First-principles data

amorphous InGaZnO4 of low density (5.24 g/cm³), In atom (with a share of the trapped electrons; neighbours O at 2.16, 2.25, 2.30 and 2.39 Å; nearest metal In at 3.04 Å; 5.12 Å from the defect) at an O vacancy holding one H (charge -1; as H on metal; the missing O was bonded to 1 In, 1 Ga and 1 Zn; nearest metals Ga at 1.8 Å, Zn at 2.1 Å, In at 2.3 Å, Zn at 2.9 Å and Zn at 3.2 Å) by r2SCAN ΔSCF (remark: not checked against measurements; a learned potential made the glass; it may ionize in a larger cell; metals trap two of the electrons, and in HSE06 such forms are almost never as stable as charge +1; without the cell's charged background, about 0.2 eV higher per unit of positive charge) => In 3d core-level binding energy shift relative to the In average in the defect-free film -0.81 eV